transition-state theory on rev-vdW-DF2//r²SCAN+rVV10 predicts that the etch step (*O)3Si(OH) + HCl(g) → (*O)3SiCl + H2O(g) (HCl replacing OH) on amorphous SiO2 with a surface OH concentration of 4.1 × 10¹⁴ cm⁻² (Si site with initial Si–O bond lengths of 1.60, 1.63, 1.64 and 1.64 Å, cell area 1.45 nm²) (remark: r2SCAN+rVV10 missed its lab check on barriers; one patch of a glass that a learned potential made; one site of one small amorphous model; the surface is metastable, as it has a lower form) has a log10 of the rate of crossing the barrier in s⁻¹ (from the gas at 1 Torr, per free site, 25 °C) of -11.9, a log10 of the rate of crossing the barrier in s⁻¹ (from the gas at 1 Torr, per free site, 250 °C) of -5.9, a log10 of the rate of crossing the barrier in s⁻¹ (from the gas at 1 Torr, per free site, 600 °C) of -2.6, a log10 of the rate constant of crossing the barrier in s⁻¹ (from the adsorbed state, 25 °C) of -6.9, a log10 of the rate constant of crossing the barrier in s⁻¹ (from the adsorbed state, 250 °C) of 1.2 and a log10 of the rate constant of crossing the barrier in s⁻¹ (from the adsorbed state, 600 °C) of 5.4. transition-state theory on RPBE//r²SCAN+rVV10 gives the reaction Si3H8(g) + H* → SiH3* + Si2H6(g) (exchange with a surface group; the molecule's Si atom gives one of its own H atoms to the leaving group, and takes the surface's) at a surface Si atom on H-passivated Si(001)-(2×1) with +3.0% biaxial in-plane strain (2.51 nm² surface cell) (remark: not checked against measurements) a log10 of the rate of crossing the barrier in s⁻¹ (from the gas at 1 Torr, per free site, 400 °C) of -14.4, a log10 of the rate of crossing the barrier in s⁻¹ (from the gas at 1 Torr, per free site, 600 °C) of -10.8, a log10 of the rate of crossing the barrier in s⁻¹ (from the gas at 1 Torr, per free site, 800 °C) of -8.5 and a log10 of the rate of crossing the barrier in s⁻¹ (from the gas at 1 Torr, per free site, 1000 °C) of -6.9.